Simulation summary

Task: estimate the PBEsol ΔSCF on r²SCAN+rVV10 geometries result for a Cl atom (bonded to Ta) of intact adsorbed TaCl5 on bare AlN(10-10) (coverage 1.08 per nm²) (remark: not checked against measurements; partly dissociated, with a bond stretched by over 18%; at best metastable, as a reacted form is lower).
Answer: ΔBE Cl 2p3/2 vs. gaseous TaCl₅ reference averaged over 5 Cl atoms bonded to Ta -2.66 eV

Q: What does r²SCAN+rVV10 give for a C atom (in C6H16N2Zr; bonded to 3 H and C; one of 2 alike) of the adsorbed product of the step O-H* + O-Zr(NEtMe)3* → (O)2Zr(NEtMe)2* + HNEtMe (earlier: Zr(NEtMe)4 binds at O-H and loses NEtMe as HNEtMe) on amorphous SiO2 with 4.1 OH per nm² (coverage 0.69 per nm²) (remark: one small patch, and a learned potential made the glass; the surface is metastable, as it has a lower form; the product may have lower forms)?
A: The d(C–H) is 1.09 Å, the bond length d(C-C) is 1.52 Å and the height along the surface normal, measured from the adsorbate-free slab's topmost heavy atom is 0.7 Å.

Task: estimate the HSE06 (relaxed in HSE06) result for F-doped amorphous In-Zn-O (one F_O, In:Zn = 1:1) (on the site of a host O formerly bound to In (2.10 Å), In (2.14 Å), In (2.17 Å) and In (2.18 Å)) (remark: a learned potential made the glass; not checked against measurements; one site in one model).
Answer: Fermi level, counted upwards from the conduction band minimum, at which the ion takes two electrons and parts into a neutral O vacancy and a distant ion (charge +1) 0.55 eV

Task: estimate the HSE06 on r²SCAN geometries result for a Ga atom (neighbours O at 1.86, 1.88, 1.88 and 1.94 Å; nearest metal Ga at 3.04 Å; 3.99 Å from the defect) at an O vacancy with one H 3.6 Å away (charge 0; as H on metal; the missing O was bonded to 1 Ga and 3 Zn; the metals nearest to the vacant site are Zn at 1.4 Å, Ga at 1.8 Å, Ga at 3.2 Å, Zn at 3.4 Å and Ga at 3.6 Å) in amorphous mixed oxide of indium, gallium and zinc in the atomic proportions 1:3:2 (remark: a learned potential made the glass; this form is never the stable one in HSE06).
Answer: s-orbital spin population in the atom's PAW sphere 0.002 electrons, p component of the local spin magnetization in the PAW sphere 0.002 electrons and atomic d spin population ρ_d within the PAW radius 0.000 electrons

Task: estimate the LDA result for a bilayer of boron phosphide on MoSSe (Se-Mo-S from the bottom) in AbA Ab stacking (stacking notation starts at the bottom, capitals mark anions, common in-plane lattice imposed on the layers) (remark: not checked against measurements).
Answer: energy referenced to the AbA Bc stacking configuration 40.27 meV per unit cell, van der Waals gap (distance between facing atomic planes) 3.479 Å and potential step (top vacuum minus bottom vacuum) -592.4 mV

Task: estimate the RPBE-D3//r²SCAN+rVV10 result for HNMe2 adsorbed on bare monoclinic ZrO2(001) (associative (non-dissociative) adsorption at 0.93 nm⁻²) (remark: the surface is metastable, as it has a lower form).
Answer: E_ads (negative for stable adsorption) -1.33 eV

Task: estimate the transition-state theory on r²SCAN+rVV10 result for the reaction MoCl5 → MoCl4* + Cl* (dissociative adsorption) on pristine Ir(111) surface (surface cell area 1.02 nm²) (remark: this method missed its lab check on barriers).
Answer: log₁₀ of the first-order rate constant for reaction from the adsorbed state, in s⁻¹, at 100 °C 11.3, log₁₀ of the first-order rate constant for reaction from the adsorbed state, in s⁻¹, at 200 °C 11.6, log₁₀ of the first-order rate constant for reaction from the adsorbed state, in s⁻¹, at 300 °C 11.8 and log₁₀ of the first-order rate constant for reaction from the adsorbed state, in s⁻¹, at 400 °C 12.0

Q: What does RPBE on r²SCAN geometries give for a substitutional Zn impurity at the Nb site in NbB₂ [P6/mmm] (remark: not checked against measurements)?
A: The defect formation energy of dissolved Zn, chemical potentials fixed by bulk Zn and bulk Nb is 3.05 eV.

Q: What does HSE06 give for a near-interfacial In vacancy in the Al₂O₃/In₀.₅Ga₀.₅As(001) heterostructure (As-terminated substrate) (8.4 Å deep in In₀.₅Ga₀.₅As at the lower interface 2, As-terminated In₀.₅Ga₀.₅As(001)/Al₂O₃, 4 As neighbours) (remark: one site in one model; a metastable level; the defect moves or rebonds away from this site; a broken-symmetry spin state; this method missed its lab check)?
A: The 0/-1 trap level above the In₀.₅Ga₀.₅As valence band edge is 0.18 eV, the trap level (0/-1) below E_C of In₀.₅Ga₀.₅As is 0.34 eV, the (0/-1) charge transition level above the VBM of amorphous Al₂O₃ is 3.77 eV and the (0/-1) charge transition level below the CBM of amorphous Al₂O₃ is 1.67 eV.

Q: What does RPBE ΔSCF on r²SCAN+rVV10 geometries give for a Cl atom (bonded to Si; one of 2 alike) of intact adsorbed SiCl2 on Ru(0001) with 1 ML of H in fcc sites (at a coverage of 0.99/nm²) (remark: its lab check passed, but had no case like this; a bond of the surface opens)?
A: The Cl 2p3/2 core-level binding energy (CLBE, Fermi-level reference, aligned to one measured peak) is 198.87 eV.

Q: What does r²SCAN give for an In–Cr defect pair (In_Si–Crᵢ) in Si (total magnetic moment 4 μB for q = +1 and 5 μB for q = 0) (remark: this method missed its lab check)?
A: The donor level (+1/0) above E_v is 0.19 eV and the donor level (+1/0) below E_c is 0.58 eV.

Q: What does r²SCAN give for PtAl₂ [Fm3̄m] (CaF2 prototype, tensile axis ∥ [210], all other σ_ij = 0) (remark: past the first instability in r2SCAN)?
A: The minimum eigenvalue of the acoustic tensor at 10% tensile strain is -11.3 GPa, the minimum eigenvalue of the acoustic tensor at 12.5% tensile strain is -17.6 GPa, the minimum eigenvalue of the acoustic tensor at 20% tensile strain is -22.3 GPa and the minimum eigenvalue of the acoustic tensor at 30% tensile strain is -51.4 GPa.

Task: estimate the RPBE result for diffusion of Mo along the fcc Rh Σ5 (210)[001] symmetric tilt GB (remark: the same calculation in r2SCAN missed its lab check).
Answer: energy of Mo in the substitutional position above its ground-state configuration there 0.00 eV, E(Mo_Rh + V_Rh pair) − E(most stable Mo state there) 0.97 eV and energy penalty for Mo as an interstitial or interstitialcy relative to its most stable state there 1.05 eV

Q: What does r²SCAN+rVV10 on r²SCAN geometries give for one impact of a neutral 25 eV Ar atom on (100) face of TiN with no adsorbed species (normal incidence, impact parameter 1.08 Å to a topmost N and 1.12 Å to Ti at 0.2 Å below the top, T = 0 K, at maximum force on the projectile) (remark: not checked against measurements; one trajectory, not a mean)?
A: The potential energy change ΔE_pot from the resting slab and far-off projectile is 13.61 eV.

Q: What does TASK give for Si replacing Hf near the interface of (100)-oriented orthorhombic Hf₀.₅Zr₀.₅O₂ on amorphous SiO₂ (depth 4.5 Å in o-Hf₀.₅Zr₀.₅O₂ (from interface 1), 7-fold O-coordinated site) (remark: one site in one model; shallow levels aren't counted)?
A: The stable charge q for E_F at the VBM of orthorhombic Hf₀.₅Zr₀.₅O₂ is 0.00 e and the stable charge state (E_F at CBM of orthorhombic Hf₀.₅Zr₀.₅O₂) is -2 e.

Q: What does r²SCAN with a full core hole give for the O atom (of those within 4 Å) whose 1s level changes most at an O vacancy (charge 0) in Ga-Zn-O in the amorphous phase (Ga:Zn at. ratio 1:5) (remark: such values missed their lab check; a learned potential made the glass; some sites include a lasting rearrangement of the glass)?
A: The 28-site average of the O K-edge NEXAFS centroid shift with respect to the same atom in the defect-free cell is 0.03 eV, the shift in the centre of gravity of the O K-edge absorption with respect to the same atom in the absence of the defect, minimum across 28 sites is -0.27 eV, the shift of the intensity-weighted mean energy of the oxygen K-edge absorption from the same atom's defect-free value, maximum over 28 sites is 0.34 eV, the O K-edge NEXAFS centroid shift scatter (1σ, N = 28 sites) is 0.15 eV, the O K-edge absorption centroid shift relative to the same atom without the defect, averaged over the 8 sites coordinated by 1 Ga and 2 Zn is 0.10 eV and the O K-edge absorption centroid shift relative to the same atom without the defect, averaged over the 6 sites coordinated by 1 Ga and 3 Zn is -0.11 eV.

Task: estimate the ωB97X-D3(BJ) result for the gas-phase reaction Mo(CO)5 + Si(OH)3(Si(OH)3) → Mo(Si(OH)3)2(CO)5 (second reactant: a molecular model of an oxygen vacancy, which is an Si-Si bond; surface modeled: silica).
Answer: Hirshfeld partial charge on the Mo atom of the first reactant 0.27 e, second-reactant Si-Si bond length for the bond that reacts 2.32 Å, Mayer bond order of the reacting Si–Si bond in the second reactant 0.88 and q_Hirshfeld(Si) at the reaction site in reactant 2 0.42 e

Task: estimate the r²SCAN result for an O atom (neighbours Ga at 1.92 Å (which has 4 O), Ga at 1.96 Å (4 O), Ga at 1.97 Å (4 O), In at 2.45 Å (6 O); 2.22 Å from the defect) at an O vacancy (charge +2; the missing O was bonded to 1 In and 2 Ga; nearest metals Ga at 1.9 Å, Ga at 2.1 Å, In at 2.1 Å, In at 3.3 Å and Ga at 3.5 Å) in amorphous mixed oxide of indium, gallium and zinc in the atomic proportions 3:2:1 (remark: such values missed their lab check; a learned potential made the glass; includes a lasting rearrangement of the glass).
Answer: C_Q(¹⁷O) 2.97 MHz and asymmetry parameter η of the electric field gradient tensor 0.16

Task: estimate the LAK result for Nb5B6 [Cmmm] (with the a axis shorter than b) (remark: not checked against measurements).
Answer: ρλ along the a axis at constant λ 11.6 ×10⁻¹⁶ Ω m², resistivity–mean free path product for transport along b, constant-λ approximation 12.5 ×10⁻¹⁶ Ω m², product of bulk resistivity and electron mean free path for current along c, with constant mean free path 13.9 ×10⁻¹⁶ Ω m² and product of bulk resistivity and electron mean free path, averaged over current directions, with constant mean free path 12.6 ×10⁻¹⁶ Ω m²

Q: What does RPBE//rev-vdW-DF2 give for Al(CH₃)Cl₂ on Al/Co-terminated CoAl(110) with 13.2 preadsorbed Al atoms/nm² (0.91 nm² surface supercell) (remark: the same calculation in rev-vdW-DF2 missed its lab check on clean surfaces; a bond is so stretched that an adsorbate may be little more than its pieces)?
A: The adsorption energy (negative values indicate binding) is -0.93 eV.

Task: estimate the HSE06 ΔSCF on r²SCAN+rVV10 geometries result for a Cl atom (in Cl3Si; bonded to Si, and to Hf of the surface) of reacted SiCl4 (split into Cl3Si (on Hf and O) and Cl (on Hf)) on monoclinic HfO₂ with a fluorinated (001) face carrying bridging fluorine at an areal density of 7.6 nm⁻² (at a coverage of 0.95/nm²) (remark: its lab check passed, but had no case like this; one of several forms of this termination; the surface is metastable, as it has a lower form; other products may be lower).
Answer: Cl 2p3/2 BE (vs. E_vac of the adsorbate-free surface, one-point calibration to experiment) 205.86 eV

Q: What does PBEsol ΔSCF on r²SCAN geometries give for a Cl–Ge defect pair (Cl_O–Ge_Al) in α-Al₂O₃ [R3̄c] (charge -2, atom: Al with 4 O at 1.84 to 2.37 Å, 2.5 Å from the defect) (remark: such values missed their lab check, which had only other elements; less sure, as charge may have moved towards the hole)?
A: The Al 2p core-level binding energy shift from the defect-free crystal is -1.58 eV.

Q: What does rev-vdW-DF2 give for Ta substituting for W in an isolated 2H-WS₂ monolayer biaxially stretched by 4% (remark: such values missed their lab check)?
A: The acceptor level (0/-1) above E_v is 0.46 eV, the acceptor level (0/-1) below E_c is 0.54 eV and the vacuum-referenced (0/-1) charge transition level is -5.27 eV.

Task: estimate the r²SCAN result for the substitutional-interstitial Cu-C pair (Cu on the Ru site) in RuAl [Pm3̄m] (CsCl-type structure, 108-site supercell, separation 2.25 Å, 4 shared host neighbours, C with 2 Al and 3 Ru neighbours).
Answer: shortest C-Al interatomic distance 1.93 Å